Calculated properties

4H-SiC (space group #186), complex formed by N substituting for C and Ti substituting for Si, 4H polytype, charge +1, on the C site with 4 Si at 1.88 to 1.90 Å and the Si site with 4 C at 1.88 to 1.89 Å, atom: N with 3 Si at 1.86 to 1.87 Å and 1 Ti at 2.03 Å, part of the defect | r2SCAN | ground-state partial charge on nitrogen from Bader analysis -2.19 e
bare Pd(111), N atom (bonded to 2 H and C) of intact adsorbed aniline, coverage 0.95 per nm² | r²SCAN on r²SCAN+rVV10 geometries | Bader effective charge of nitrogen in the ground state -1.29 e | Bader charge of N with the core hole (hole charge included) -1.31 e | Bader electrons gained by the adsorbate upon core-hole creation (overestimates the charge transfer) 0.65